Simulation summary

With rVV10, we obtain for Mo2ZrSe8 [C2/m, #12] a lowest zone-center optical phonon frequency (negative if imaginary) of -58.32 cm⁻¹.
With PBEsol, we obtain for LiCu3O2 [P2] a lowest zone-center optical phonon frequency (negative if imaginary) of 50.74 cm⁻¹.